DFT results

N3 Nb1 Ta5 (Cm) by PBEsol => ρ 14.61 g/cm^3, mean distance to the closest neighbouring atom 2.138 Å, unit-cell parameter a 5.256 Å, lattice parameter b 9.132 Å, cell parameter along the c axis 4.923 Å, β (conventional cell) 90.01 °
Co1 Hf1 Ni3 Si4 Zr1 (P2) by PBEsol => ρ 7.727 g/cm^3, mean distance to the closest neighbouring atom 2.360 Å, unit-cell parameter a 5.245 Å, lattice parameter b 5.243 Å, cell parameter along the c axis 5.489 Å, β (conventional cell) 118.5 °
Al1 Ga3 Hf8 Zr4 (Fmm2) by r2SCAN => ρ 10.21 g/cm^3, mean distance to the closest neighbouring atom 3.001 Å, unit-cell parameter a 9.926 Å, lattice parameter b 12.59 Å, cell parameter along the c axis 10.56 Å, Al–neighbour distance averaged over the 12 closest atoms 3.075 Å
Ga1 Hg2 In3 Se8 (C2) by r2SCAN => ρ 5.963 g/cm^3, mean distance to the closest neighbouring atom 2.552 Å, unit-cell parameter a 8.431 Å, lattice parameter b 11.34 Å, cell parameter along the c axis 8.434 Å, β (conventional cell) 90.01 °
Ge2 S4 Sc2 Se1 (P3m1) by rVV10 => ρ 3.727 g/cm^3, mean distance to the closest neighbouring atom 2.661 Å, unit-cell parameter a 3.834 Å, cell parameter along the c axis 15.48 Å, Se–neighbour distance averaged over the 3 closest atoms 2.617 Å, S–neighbour distance averaged over the 3 closest atoms 2.687 Å
Al2 Gd1 O6 Y1 (R32) by PBE => ρ 6.285 g/cm^3, mean distance to the closest neighbouring atom 1.982 Å, unit-cell parameter a 5.321 Å, cell parameter along the c axis 12.80 Å, Y–neighbour distance averaged over the 3 closest atoms 2.258 Å, Gd–neighbour distance averaged over the 3 closest atoms 2.290 Å
Br2 Cl1 P3 Zn6 (P31m) by PBE+D3(BJ) => ρ 4.089 g/cm^3, mean distance to the closest neighbouring atom 2.355 Å, unit-cell parameter a 6.877 Å, cell parameter along the c axis 6.746 Å, Br–neighbour distance averaged over the 3 closest atoms 2.655 Å, Cl–neighbour distance averaged over the 3 closest atoms 2.534 Å
IrPd (P4/mmm) by PBE => ρ 16.74 g/cm^3, mean distance to the closest neighbouring atom 2.751 Å, Pd–neighbour distance averaged over the 12 closest atoms 2.757 Å, Ir–neighbour distance averaged over the 12 closest atoms 2.757 Å
K2BrCl (P4/mmm) by PBEsol => ρ 2.442 g/cm^3, mean distance to the closest neighbouring atom 3.204 Å, Cl–neighbour distance averaged over the 6 closest atoms 3.205 Å, Br–neighbour distance averaged over the 6 closest atoms 3.205 Å
Cd5 Mg1 Se1 Te5 (Cm) by PBE => ρ 5.189 g/cm^3, mean distance to the closest neighbouring atom 2.771 Å, unit-cell parameter a 7.978 Å, lattice parameter b 13.84 Å, cell parameter along the c axis 7.555 Å, β (conventional cell) 90.05 °
Mo2 Sn6 W1 (C222) by r2SCAN => ρ 10.32 g/cm^3, mean distance to the closest neighbouring atom 2.897 Å, unit-cell parameter a 5.208 Å, lattice parameter b 9.017 Å, cell parameter along the c axis 7.455 Å, Mo–neighbour distance averaged over the 10 closest atoms 2.963 Å
Hf1 N5 Ti1 Zr3 (Imm2) by PBEsol => ρ 8.405 g/cm^3, mean distance to the closest neighbouring atom 2.212 Å, unit-cell parameter a 3.166 Å, lattice parameter b 4.491 Å, cell parameter along the c axis 15.84 Å, Hf–neighbour distance averaged over the 6 closest atoms 2.222 Å
Al4 As3 Ga4 N4 P1 (R3m) by PBE => ρ 4.311 g/cm^3, mean distance to the closest neighbouring atom 2.070 Å, unit-cell parameter a 7.208 Å, cell parameter along the c axis 17.94 Å, P–neighbour distance averaged over the 4 closest atoms 2.329 Å, As–neighbour distance averaged over the 4 closest atoms 2.383 Å
chalcopyrite-type ZnSiP<sub>2</sub> by PBE => ρ 3.340 g/cm^3, mean distance to the closest neighbouring atom 2.298 Å, unit-cell parameter a 5.417 Å, cell parameter along the c axis 10.53 Å, Si–neighbour distance averaged over the 4 closest atoms 2.270 Å [lab value: density = 3.39 g/cm³ (X-ray), a = 5.4, c = 10.441 Å (chalcopyrite, 298 K)]
Mn2Fe2Pt5Ni7 (P2) by PBEsol => ρ 13.49 g/cm^3, mean distance to the closest neighbouring atom 2.533 Å, unit-cell parameter a 5.181 Å, lattice parameter b 7.362 Å, cell parameter along the c axis 5.188 Å, β (conventional cell) 91.15 °
Ge1 In2 Mo1 S8 (I-4m2) by PBEsol => ρ 2.427 g/cm^3, mean distance to the closest neighbouring atom 2.265 Å, unit-cell parameter a 11.99 Å, cell parameter along the c axis 6.237 Å, In–neighbour distance averaged over the 8 closest atoms 3.086 Å
ordered NaBr<sub>0.25</sub>Cl<sub>0.75</sub> (Pm-3m) by PBEsol => ρ 2.517 g/cm^3, mean distance to the closest neighbouring atom 2.842 Å, unit-cell parameter a 5.683 Å, Cl–neighbour distance averaged over the 6 closest atoms 2.842 Å, Br–neighbour distance averaged over the 6 closest atoms 2.842 Å
Al6 As8 B1 Ga1 (P3m1) by PBEsol => ρ 4.028 g/cm^3, mean distance to the closest neighbouring atom 2.380 Å, unit-cell parameter a 3.925 Å, cell parameter along the c axis 26.02 Å, Ga–neighbour distance averaged over the 4 closest atoms 2.431 Å, B–neighbour distance averaged over the 4 closest atoms 2.291 Å
ordered Cs<sub>0.25</sub>Rb<sub>0.75</sub>Cl (Im-3m) by PBEsol => ρ 3.595 g/cm^3, mean distance to the closest neighbouring atom 3.415 Å, unit-cell parameter a 7.887 Å, Rb–neighbour distance averaged over the 8 closest atoms 3.415 Å, Cs–neighbour distance averaged over the 8 closest atoms 3.415 Å
Y2ScInF12 (I-42m) by PBEsol => ρ 3.136 g/cm^3, mean distance to the closest neighbouring atom 2.069 Å, unit-cell parameter a 5.971 Å, cell parameter along the c axis 16.80 Å, Sc–neighbour distance averaged over the 6 closest atoms 2.047 Å, In–neighbour distance averaged over the 6 closest atoms 2.116 Å
Mg3CdZn2O6 (Cm) by PBEsol => ρ 5.590 g/cm^3, mean distance to the closest neighbouring atom 2.098 Å, unit-cell parameter a 9.655 Å, lattice parameter b 4.360 Å, cell parameter along the c axis 6.113 Å, β (conventional cell) 107.9 °
Mo3RuSi4 (P-6m2) by PBEsol => ρ 7.378 g/cm^3, mean distance to the closest neighbouring atom 2.469 Å, unit-cell parameter a 6.075 Å, cell parameter along the c axis 3.530 Å, Ru–neighbour distance averaged over the 6 closest atoms 2.443 Å, Mo–neighbour distance averaged over the 6 closest atoms 2.504 Å
CuAu-ordered Al<sub>0.5</sub>Ga<sub>0.5</sub>N by PBE => ρ 4.616 g/cm^3, mean distance to the closest neighbouring atom 1.924 Å, Al–neighbour distance averaged over the 4 closest atoms 1.909 Å, Ga–neighbour distance averaged over the 4 closest atoms 1.969 Å
Br11 Cs4 Hf1 I1 Zr1 (Cm) by PBEsol => ρ 4.666 g/cm^3, mean distance to the closest neighbouring atom 2.885 Å, unit-cell parameter a 13.33 Å, lattice parameter b 7.697 Å, cell parameter along the c axis 13.30 Å, β (conventional cell) 109.5 °
Ge3 S2 Se1 Sn3 Te3 (Cm) by PBEsol => ρ 5.958 g/cm^3, mean distance to the closest neighbouring atom 2.795 Å, unit-cell parameter a 7.158 Å, lattice parameter b 12.40 Å, cell parameter along the c axis 7.308 Å, β (conventional cell) 109.1 °
Hf2ZrTaSi8 (C222) by PBE => ρ 7.449 g/cm^3, mean distance to the closest neighbouring atom 2.611 Å, unit-cell parameter a 8.559 Å, lattice parameter b 8.860 Å, cell parameter along the c axis 5.020 Å, Zr–neighbour distance averaged over the 14 closest atoms 2.965 Å
CdZnSiS4 (Imma) by PBE => ρ 3.981 g/cm^3, mean distance to the closest neighbouring atom 2.379 Å, unit-cell parameter a 7.236 Å, lattice parameter b 7.294 Å, cell parameter along the c axis 10.56 Å, Si–neighbour distance averaged over the 6 closest atoms 2.374 Å
Cd2Zn2SeS3 (Fmm2) by PBE => ρ 4.622 g/cm^3, mean distance to the closest neighbouring atom 2.438 Å, unit-cell parameter a 8.071 Å, lattice parameter b 8.125 Å, cell parameter along the c axis 11.63 Å, S–neighbour distance averaged over the 4 closest atoms 2.472 Å
Ba1 Ca1 N2 Zn1 (Cmcm) by PBE => ρ 4.535 g/cm^3, mean distance to the closest neighbouring atom 2.110 Å, unit-cell parameter a 5.647 Å, lattice parameter b 12.89 Å, cell parameter along the c axis 5.449 Å, Ca–neighbour distance averaged over the 5 closest atoms 2.695 Å
As1 Mg1 P1 Si1 (I2<sub>1</sub>2<sub>1</sub>2<sub>1</sub>) by PBEsol => ρ 2.995 g/cm^3, mean distance to the closest neighbouring atom 2.355 Å, unit-cell parameter a 5.786 Å, lattice parameter b 5.872 Å, cell parameter along the c axis 10.33 Å, P–neighbour distance averaged over the 2 closest atoms 2.258 Å
S3 Se5 Ta1 W2 Zr1 (Pm) by r2SCAN+D3(BJ) => ρ 7.434 g/cm^3, mean distance to the closest neighbouring atom 2.494 Å, unit-cell parameter a 5.874 Å, lattice parameter b 3.366 Å, cell parameter along the c axis 12.78 Å, β (conventional cell) 91.25 °
Hf1 Nb1 O8 V2 (Pmmm) by PBEsol => ρ 6.351 g/cm^3, mean distance to the closest neighbouring atom 1.964 Å, unit-cell parameter a 3.038 Å, lattice parameter b 6.554 Å, cell parameter along the c axis 6.583 Å, V–neighbour distance averaged over the 6 closest atoms 1.960 Å